r2SCAN run on CaLaC in C2/m, monoclinic (remark: the magnetic order is undecided) finished: highest magnetic moment on any atom = 0.10 μ_B, μ_0M_s = 0.07 T, abs(P(EF)) = 18 %
diffusion Monte Carlo on cohesion (with LDA's fixed nodes, against r²SCAN+rVV10) run on As2TeSe2 in P21/c, monoclinic finished: diffusion Monte Carlo correction to the cohesive energy = -0.18 eV per atom
HSE06 run on Bi6O8S in R-3 finished: theoretical electronic band gap = 2.90 eV
r2SCAN run on Na2ZnGeO4 in Pc, monoclinic finished: magnetic moment per atom = 0.00 Bohr magnetons per atom